Computed values

Within SevenNet-l3i5 (machine-learned potential), Co4AuGa5 in P4/mmm, no. 123 is found to have a heat of formation of -0.24 eV per atom. TaW6Cu in P4/mmm was studied in r2SCAN+rVV10, where its heat of formation equals 0.20 eV per atom. InGa6Sb7 in R3, no. 146 was studied in HSE06, where its heat of formation equals -0.24 eV per atom. KPbGeO3F in P-6m2, no. 187 was studied in PBEsol, where its heat of formation equals -1.54 eV per atom. Within MACE-MPA-0 (machine-learned potential), Rh4NiPtZn6 in I4/mmm is found to have a heat of formation of -0.41 eV per atom. Zr5MnRh4 in P4/mmm, no. 123 was studied in r2SCAN, where its heat of formation equals -0.66 eV per atom. Fe4ZnGa3 in R-3m, no. 166 was studied in PET-OMat-S (machine-learned potential), where its heat of formation equals 0.01 eV per atom. Within PET-MAD-S 1.6 (machine-learned potential), Ag2SnTe3 in Cmc21, no. 36 is found to have a heat of formation of -0.16 eV per atom. Fe2ZrSn2 in I4/mmm, no. 139 was studied in PET-OMat-S (machine-learned potential), where its heat of formation equals 0.07 eV per atom. Within r2SCAN, PtCo2CuAl4 in R-3m, no. 166 is found to have a heat of formation of -0.58 eV per atom. Within PBEsol, Li2UF8 in I4/mmm, no. 139 is found to have a heat of formation of -3.09 eV per atom. In2Al6N4Sb3As in Cm was studied in LDA (remark: doubtful: it includes the strain energy of another functional's geometry), where its heat of formation equals -0.55 eV per atom. Within HSE06, TiTa3Si2C6 in P3m1 (remark: doubtful: it includes the strain energy of another functional's geometry) is found to have a heat of formation of -0.07 eV per atom. Ag3TiF7 in Cm, no. 8 was studied in HSE06 (remark: doubtful: it includes the strain energy of another functional's geometry), where its heat of formation equals -2.22 eV per atom. C4H10S in P1 was studied in LDA (remark: doubtful: it includes the strain energy of another functional's geometry), where its heat of formation equals -0.28 eV per atom. Within PBEsol, PtAg3 in I4/mmm is found to have a heat of formation of 0.02 eV per atom. Ti3MoCo3Al in P-6m2 was studied in PET-OMat-S (machine-learned potential), where its heat of formation equals -0.04 eV per atom. Pt5Ru in Cmmm, no. 65 was studied in r2SCAN, where its heat of formation equals 0.02 eV per atom. Ti5Pt in Cmmm was studied in PBEsol, where its heat of formation equals -0.36 eV per atom. ordered PtSe1.6Te0.4 in P3m1, no. 156 was studied in LDA (remark: doubtful: it includes the strain energy of another functional's geometry), where its heat of formation equals -0.31 eV per atom. Within PBEsol, TiFe2B4 in Immm, no. 71 is found to have a heat of formation of -0.68 eV per atom. NaAlSiTe4 in I-4 was studied in vdW-DF-C09, where its heat of formation equals -0.36 eV per atom. ordered ZnSe0.25S0.25Te0.5 in Aem2, no. 39 was studied in WC (remark: doubtful: it includes the strain energy of another functional's geometry), where its heat of formation equals -0.55 eV per atom. Cr2SbTe6 in P-31m, no. 162 was studied in LDA, where its heat of formation equals -0.07 eV per atom. PbGe3C2 in P3m1, no. 156 was studied in r2SCAN, where its heat of formation equals 0.79 eV per atom. Within mBEEF, Cu2Ga2S5 in P63/mmc, no. 194 (remark: doubtful: it includes the strain energy of another functional's geometry) is found to have a heat of formation of -0.40 eV per atom. Within PET-OMat-S (machine-learned potential), Co4VGe in Pmc21, no. 26 is found to have a heat of formation of -0.15 eV per atom. ZnY2SnN4 in I-42m, no. 121 was studied in SevenNet-0 (machine-learned potential), where its heat of formation equals -0.70 eV per atom. CuSbF6 in Fm-3m, no. 225 was studied in RPA@r2SCAN, where its heat of formation equals -2.01 eV per atom. Fe6GaGe2 in P-62m was studied in AM05 (remark: doubtful: it includes the strain energy of another functional's geometry), where its heat of formation equals -0.10 eV per atom. C6H16O4P2 in P-1 was studied in HSE06+D3(BJ) (remark: doubtful: it includes the strain energy of another functional's geometry), where its heat of formation equals -0.39 eV per atom. Within HSE06, BeMgHgSe3 in Cm is found to have a heat of formation of -0.84 eV per atom.